{"formula": "ZrSe2I2", "sg": "C2/m, #12", "case": "+2% biaxial strain in the (001) plane, other dimensions held", "xc": "HSE06+D3(BJ)", "theoretical Eg^dir [eV]": 1.853, "strain-induced change in total energy [meV/atom]": 5.928, "⟨σ∥⟩ (tension positive) [GPa]": 1.504}
{"formula": "InKCs2Br4", "sg": "P2/m, #10", "case": "at 1.5 GPa", "xc": "HISS", "theoretical Eg^dir [eV]": 4.010}
{"formula": "NaHf2N3", "sg": "P-3m1", "xc": "HSE06", "theoretical Eg^dir [eV]": 3.778}
{"formula": "ordered GaTe0.5S0.5", "sg": "P-3m1, #164", "case": "+4.5% shear strain between [1-100] and [0001]", "xc": "evGW0@r²SCAN", "theoretical Eg^dir [eV]": 1.827}
{"formula": "BiCa4Te2Br", "sg": "I4/mmm, #139", "case": "at 1 GPa", "xc": "PBEsol", "theoretical Eg^dir [eV]": 0.850}
{"formula": "RbNaMgO2", "sg": "C2/c", "xc": "LDA", "theoretical Eg^dir [eV]": 2.626}
{"formula": "ordered Sn0.125Ge0.625Si0.25", "sg": "Cmm2, #35", "case": "+4.5% biaxial strain in the (001) plane, other dimensions held", "xc": "HISS+SOC", "remark": "doubtful", "theoretical Eg^dir [eV]": 0.305}
{"formula": "NiAs-type MgTe", "sg": "P63/mmc", "xc": "evGW0@r²SCAN", "theoretical Eg^dir [eV]": 3.365, "lab value": "MgTe (zincblende, F-43m): band gap 3.4 eV (direct, low temperature)"}